[r²SCAN, for its lowest face] rhombohedral KY4Th3As6Te2 (No. 166): E_surf = 0.49 J m⁻², work function = 0.78 eV
[r²SCAN+rVV10] (001) monoclinic ZrTa2S7 surface (No. 11): workfunction = 5.96 eV
[r²SCAN+rVV10] Al4Ge9SiO26 (P1): density ρ = 5.62 g/cm3, decomposition energy (negative if stable) = 40 meV atom⁻¹, cohesive energy E_c = 5.58 eV atom⁻¹
[r²SCAN+rVV10] orthorhombic LiMg2Te2I (No. 36): K_0 = 28 GPa
[r2SCAN] monoclinic CaAl3 (No. 11), treated as non-magnetic: V/N = 21.8 Å³ per atom
[r2SCAN] tetragonal RbBaZrNbO6 (No. 129): total (electronic + ionic) dielectric constant ε_0 for screening of a point charge = 111.4
[r²SCAN+rVV10] (110) tetragonal ScAsS surface (No. 129): surface energy per unit area = 0.83 J m⁻²
[r2SCAN] tetragonal NbSiP (No. 129): density ρ = 5.54 g/cm3, decomposition energy (negative if stable) = 18 meV atom⁻¹, cohesive energy E_c = 5.54 eV atom⁻¹, N(E_F) = 0.23 per eV per atom
[r²SCAN+rVV10] orthorhombic Nd2Te5 (No. 63): formation energy per atom = -1.31 eV atom⁻¹
[r²SCAN+rVV10] cubic Y4Bi3Sb (No. 221): formation energy per atom = -1.20 eV atom⁻¹
[r2SCAN] trigonal AgScZrTiTe6 (No. 149): density ρ = 6.04 g/cm3, decomposition energy (negative if stable) = 25 meV atom⁻¹, cohesive energy E_c = 4.00 eV atom⁻¹, N(E_F) = 0.16 per eV per atom
[r2SCAN] tetragonal Sc4Zr2Ti3Al19 (No. 123), H_{i}: binding energy E_b of one inserted H atom = 1.06 eV, volume change on inserting one H atom = -0.1 Å^3, change in total magnetic moment of the cell on adding one H atom = 0.32 Bohr magnetons
[PBEsol] tetragonal CaIrB (No. 131): V/N = 17.2 Å³ per atom
[r²SCAN+rVV10] monoclinic Zr5ZnSb2 (No. 5): formation energy per atom = -0.66 eV atom⁻¹
[r²SCAN+rVV10] monoclinic Zn2Ga2S5 (No. 5): calculated energy band gap = 2.71 eV
[r2SCAN] orthorhombic CsHf2N3 (No. 36): equilibrium morphology flatness = 1.01, Wulff-shape surface energy Σγ_hkl A_hkl/ΣA_hkl = 1.29 J m⁻²